DFT results

compound; space group; case; theory; remark; result
monoclinic HfO2; P21/c; Mn on Hf's site, net spin 4 μB at charge +1 and 3 μB at charge 0; HSE06; the spin is unsure; "generalized coordinate change ΔQ, charge states +1/0 2.84 amu^½ Å; largest atomic displacement between the +1 and 0 charge states 0.16 angstrom"
hexagonal GaN; -; F atom occupying a N lattice site complexed with a Ga vacancy (FN–VGa), net spin 2 μB at charge +1 and 1 μB at charge 0; DD-r2SCAN; the spin is unsure; "generalized coordinate change ΔQ, charge states +1/0 1.80 amu^½ Å; largest atomic displacement between the +1 and 0 charge states 0.13 angstrom"
low quartz (SiO2); -; P atom occupying an O lattice site (PO), net spin 1 μB at charge +2 and 2 μB at charge +1, in a metastable form at charge +1; HISS; it has rearranged away from the named sites; "generalized coordinate change ΔQ, charge states +2/+1 9.02 amu^½ Å; largest atomic displacement between the +2 and +1 charge states 0.76 angstrom"
ordered Hf0.5Zr0.5O2; Pc; Co atom occupying a Hf lattice site (CoHf), net spin 4 μB at charge +1 and 5 μB at charge 0, in a metastable form at charge +1; DD-r2SCAN; "the same atoms are lower as another defect; may be a broken-symmetry spin state"; "generalized coordinate change ΔQ, charge states +1/0 3.25 amu^½ Å; largest atomic displacement between the +1 and 0 charge states 0.16 angstrom"